Simulation summary

Yb:HfO$_{2}$ in the antipolar Pbca phase, 18.8 cation% Yb, with compensating V_O on 4.69% of O sites (0 GPa, Hf$_{26}$Yb$_{6}$O$_{61}$ quasirandom supercell, single configuration) was studied in r²SCAN+rVV10 (remark: the antipolar phase is strongly distorted), where its average effective coordination number of Yb equals 6.6, its d$_{mean}$(Yb), bond length equals 2.265 Å, its average effective coordination number of Hf equals 6.6, its d$_{mean}$(Hf), bond length equals 2.124 Å, its average effective coordination number of O equals 3.4 and its d$_{mean}$(O), bond length equals 2.143 Å.
monoclinic ZrO$_{2}$, space group P21/c, doped with ytterbium (6.25% of cation sites) and containing 1.56% compensating oxygen vacancies (0 GPa, Zr$_{30}$Yb$_{2}$O$_{63}$ quasirandom supercell, single configuration) was studied in r²SCAN+rVV10, where its average effective coordination number of Yb equals 6.3, its d$_{mean}$(Yb), bond length equals 2.216 Å, its average effective coordination number of Zr equals 6.6, its d$_{mean}$(Zr), bond length equals 2.141 Å, its average effective coordination number of O equals 3.4 and its d$_{mean}$(O), bond length equals 2.145 Å.